First-principles data

| Crystal | Symmetry | Case | Theory | Remark | Result |
|---|---|---|---|---|---|
| GaAl2Bi3 intermetallic | Imm2 | - | PET-OMat-S (machine-learned potential) | - | softest optical mode frequency at q = 0 (negative if unstable) 37.56 cm-1; direction-averaged lattice contribution to the thermal conductivity at 300 K 12.17 W/m-K; Tr(κ_L)/3 at 300 K with zero isotopic mass variance 12.19 W/m-K |
| In2ZnGeN4 | I-4 | - | HSE | - | softest optical mode frequency at q = 0 (negative if unstable) 140.8 cm-1 |
| Pd3In intermetallic | Pmmn | - | PET-MAD-S 1.6 (machine-learned potential) | - | softest optical mode frequency at q = 0 (negative if unstable) 53.95 cm-1 |
| ScTiP | P4/nmm | - | MACE-MPA-0 (machine-learned potential) | - | softest optical mode frequency at q = 0 (negative if unstable) 159.2 cm-1 |
| ZrNbF6 (zirconium niobium fluoride) | Fm-3m | - | GGA-PBEsol | doubtful: the cells may be in different spin or electronic states, so their differences needn't come from the stated change | softest optical mode frequency at q = 0 (negative if unstable) 81.69 cm-1 |
| Cu2InAlTeSe3 | P1 | - | HSE | - | softest optical mode frequency at q = 0 (negative if unstable) 57.15 cm-1 |
| SrIr2In2 intermetallic | I4/mmm | - | GGA-PBEsol | - | softest optical mode frequency at q = 0 (negative if unstable) 75.47 cm-1 |
| In4PAsSb2 | P-4m2 | - | r²SCAN | - | softest optical mode frequency at q = 0 (negative if unstable) 39.48 cm-1 |
| Ca6Ge2O | Fm-3m | - | SevenNet-l3i5 (machine-learned potential) | - | softest optical mode frequency at q = 0 (negative if unstable) -90.64 cm-1 |
| In4Al4PAs7 | R3m | - | GGA-PBEsol | - | softest optical mode frequency at q = 0 (negative if unstable) 25.94 cm-1 |
| ScCo2BSi | I4mm | - | HSE | - | softest optical mode frequency at q = 0 (negative if unstable) 221.6 cm-1 |
| CdN6 (cadmium nitride) | C2 | +2.4% uniaxial strain along [100] | GGA-PBEsol | - | softest optical mode frequency at q = 0 (negative if unstable) 49.05 cm-1; direction-averaged optical dielectric constant 3.461; isotropically averaged refractive index n(λ → ∞) 1.860 |
| BSF | P21/m | - | PET-MAD-S 1.6+D3(BJ) (machine-learned potential) | - | softest optical mode frequency at q = 0 (negative if unstable) 71.35 cm-1 |
| V2Fe intermetallic | P-3m1 | at 2.5 GPa | HSE | - | softest optical mode frequency at q = 0 (negative if unstable) 266.4 cm-1 |
| InGa7Se6S2 | P3m1 | -1% uniaxial strain along [11-20] | rVV10 | - | softest optical mode frequency at q = 0 (negative if unstable) 12.54 cm-1 |
| Hg7S5Te2 | R3m | - | r²SCAN | - | softest optical mode frequency at q = 0 (negative if unstable) 10.50 cm-1 |